Computed values

- AgCuIn2Se4 in I-4: r2SCAN+rVV10 zz component of the Ag electric-field-gradient tensor in its principal axis system -0.27 ×10²¹ V/m², η_Q(Ag) 0.00, zz component of the Cu electric-field-gradient tensor in its principal axis system 0.97 ×10²¹ V/m², η_Q(Cu) 0.00, Cu quadrupolar coupling constant C_Q (absolute value) 5.14 MHz, position of the highest-frequency peak in the copper NQR spectrum 2.57 MHz
- Sr3PoSe2 in P-3m1, no. 164: r2SCAN+rVV10 shifted to the HSE06 gap computed onset energy in excess of the band gap E_g 0.56 eV, threshold energy for direct absorption of 10 per micrometer 3.32 eV, direct contribution to the absorption coefficient at 589 nm 0.00 per μm, ideal solar cell efficiency for a 0.5 μm thick absorber with direct absorption only 6.8 %
- Sn2GaMg in P4/mmm, no. 123: r²SCAN stiffness coefficient c11 58.6 GPa, stiffness coefficient c12 51.5 GPa, stiffness coefficient c13 46.2 GPa, stiffness coefficient c33 55.3 GPa, stiffness coefficient c44 12.5 GPa, stiffness coefficient c66 12.0 GPa
- Ag2Mg3Ca in P6/mmm, no. 191: r²SCAN plasma frequency ω_p 5.88 eV, root-mean-square Fermi velocity 8.65 ×10⁵ m/s, electrical resistivity times electron MFP 13.3 ×10⁻¹⁶ Ω m², smallest intraband plasma frequency 5.13 eV, maximum Drude plasma frequency 7.13 eV, best-axis ρλ 9.72 ×10⁻¹⁶ Ω m²